Computed values

Pb4Cd2I11Br (space group No. 6) | rVV10 | wavenumber of the lowest-lying optical phonon at the Brillouin zone centre (negative if imaginary): 13.97 1/cm
AuAsTe (space group C2/c) | PET-OMAD-S (machine-learned potential) (remark: doubtful: it relaxed to a cell whose proportions differ from the given one's by over 8%) | wavenumber of the lowest-lying optical phonon at the Brillouin zone centre (negative if imaginary): 38.20 1/cm
Ga2Te2ClBr (space group No. 8) | rVV10 | wavenumber of the lowest-lying optical phonon at the Brillouin zone centre (negative if imaginary): 31.41 1/cm
Ni3Ag2Al (space group C2/m) | EAM (force field) | wavenumber of the lowest-lying optical phonon at the Brillouin zone centre (negative if imaginary): 86.06 1/cm
Cs2UO4 (space group Cmmm) | DFT-r2SCAN | wavenumber of the lowest-lying optical phonon at the Brillouin zone centre (negative if imaginary): 38.99 1/cm | mean electronic dielectric constant ε∞: 2.846 | long-wavelength index of refraction (isotropic average): 1.687
CdPd2Ba (space group No. 59) | SevenNet-l3i5 (machine-learned potential) | wavenumber of the lowest-lying optical phonon at the Brillouin zone centre (negative if imaginary): 41.25 1/cm
ZrSi3CGe3 (space group No. 156) | GFN1-xTB (tight binding) | wavenumber of the lowest-lying optical phonon at the Brillouin zone centre (negative if imaginary): 34.57 1/cm
GaIn3As2Sb2 (space group No. 25) | PET-OMat-S (machine-learned potential) | wavenumber of the lowest-lying optical phonon at the Brillouin zone centre (negative if imaginary): 37.96 1/cm